Calculated properties

Crystal & Case & Theory & Remark & Result \\
\hline
gaseous Ru(PH3) & name: (phosphine)ruthenium & CCSD(T)//ωB97X-D3(BJ) & not checked against measurements; a ground state's spin is unsure & vertical electron detachment energy of the anion 0.75 eV \\
gaseous PMe2(NCO) & name: (isocyanato)dimethylphosphine & CCSD(T)//ωB97X-D3(BJ) & not checked against measurements; the ion is at best metastable & vertical detachment energy of the anion (weakly bound fragments) 4.06 eV \\
gaseous Fe(CO)4(SMe2) & name: tetracarbonyl(dimethyl sulfide)iron & r2SCAN-D4//ωB97X-D3(BJ) & not checked against measurements & vertical detachment energy of the anion (weakly bound fragments) 3.29 eV \\
gaseous SiI(NMe2)3 & name: tris(dimethylamino)iodosilane & PBE0-D3(BJ)//ωB97X-D3(BJ) & not checked against measurements; the ion is at best metastable & vertical electron detachment energy of the anion 1.79 eV \\
gaseous Cu(acac)(NH3) & name: (acetylacetonato)(ammine)copper & ωB97M-V//ωB97X-D3(BJ) & not checked against measurements; the ion is at best metastable & vertical detachment energy of the anion (weakly bound fragments) 0.91 eV \\
gaseous SiMeF3 & name: trifluoro(methyl)silane & ωB97M-V//ωB97X-D3(BJ) & not checked against measurements; the ion is at best metastable & vertical electron detachment energy of the anion 1.49 eV \\
gaseous MoCl(CO)2 & name: dicarbonylchloromolybdenum & r2SCAN-D4//ωB97X-D3(BJ) & not checked against measurements & vertical electron detachment energy of the anion 2.87 eV \\
gaseous VCl3(NHMe) & name: trichloro(methylamido)vanadium & B2GP-PLYP-D3(BJ)//ωB97X-D3(BJ) & not checked against measurements; spin-contaminated; an electronic state is unsure & vertical electron detachment energy of the anion 4.06 eV \\
gaseous SiF4 & name: silicon tetrafluoride & r2SCAN-D4//ωB97X-D3(BJ) & not checked against measurements; the ion is at best metastable & vertical electron detachment energy of the anion 2.31 eV \\
gaseous IrCp(py) & name: (cyclopentadienyl)(pyridine)iridium & r2SCAN-D4//ωB97X-D3(BJ) & not checked against measurements; the ion is at best metastable & vertical photodetachment energy of the anion in its rearranged form 1.47 eV \\
gaseous PdF2 & name: palladium difluoride & ωB97M-V//ωB97X-D3(BJ) & not checked against measurements & vertical electron detachment energy of the anion 3.93 eV \\
gaseous ZrCl(OMe)3 & name: chlorotrimethoxozirconium & ωB97M-V//ωB97X-D3(BJ) & not checked against measurements; the ion is at best metastable & vertical electron detachment energy of the anion 1.43 eV \\